Calculated properties

We ran r2SCAN+rVV10 on a free-standing (001) slab of polar orthorhombic (Pca21) ZrO2 with 12 cation layers (polarization along the c axis, (1×2) surface cell, 1 O²⁻ added to the positive side and 1 removed from the negative side per 53 Å²) (remark: not checked against measurements) and found that its average bond length in cation layer 1 from the positive polar surface is 2.046 Å, its average bond length in cation layer 2 from the positive polar surface is 2.142 Å, its average bond length in cation layer 3 from the positive polar surface is 2.156 Å, its average bond length in cation layer 4 from the positive polar surface is 2.149 Å, its average bond length in cation layer 5 from the positive polar surface is 2.149 Å and its average bond length in cation layer 6 from the positive polar surface is 2.149 Å.
We ran r2SCAN+rVV10 on a free-standing (001) slab of polar orthorhombic (Pca21) Hf0.5Zr0.5O2 with 8 cation layers (after uptake of 2 H2O on each of the two surfaces of a 26 Å² cell, polar axis [001], Hf and Zr occupying alternate planes, face polarity assigned from the original cut) (remark: not checked against measurements; the film left that phase as it relaxed, and what it became depends on the search) and found that its average bond length in cation layer 1 from the positive polar surface is 2.127 Å, its average bond length in cation layer 2 from the positive polar surface is 2.121 Å, its average bond length in cation layer 3 from the positive polar surface is 2.118 Å, its average bond length in cation layer 4 from the positive polar surface is 2.118 Å, its average bond length in cation layer 5 from the positive polar surface is 2.118 Å and its average bond length in cation layer 6 from the positive polar surface is 2.118 Å.
When a free-standing (011) slab of polar orthorhombic (Pca21) HfO2 with 8 cation layers (polar axis c, in-plane lattice relaxed, with areas as cut, with 1 × (OH⁻ added on the positive face and H⁺ added on the negative face) per 37 Å² cell) is calculated with r2SCAN+rVV10 (remark: not checked against measurements), the average bond length in cation layer 1 from the positive polar surface is 2.069 Å, the average bond length in cation layer 2 from the positive polar surface is 2.122 Å, the average bond length in cation layer 3 from the positive polar surface is 2.132 Å, the average bond length in cation layer 4 from the positive polar surface is 2.126 Å, the average bond length in cation layer 5 from the positive polar surface is 2.125 Å and the average bond length in cation layer 6 from the positive polar surface is 2.125 Å.